First-principles data

- wurtzite-derived Zn2PN3, [100] axis strained by +2%, remaining dimensions unchanged: PBEsol (remark: without LO-TO splitting) highest zone-center phonon frequency 948 cm-1
- B2 TiRu, -3% [111] uniaxial strain: LDA (remark: without LO-TO splitting) highest zone-center phonon frequency 258 cm-1
- SrZn2F6 [#162]: PBEsol (remark: without LO-TO splitting) highest zone-center phonon frequency 438 cm-1
- CoB [#187]: PBEsol (remark: without LO-TO splitting) highest zone-center phonon frequency 583 cm-1